First-principles data

anatase (TiO₂), at 10 GPa
functional: PBEsol
remark: doubtful: it includes the strain energy of another functional's geometry
ΔH relative to P21/c: 89.16 meV atom⁻¹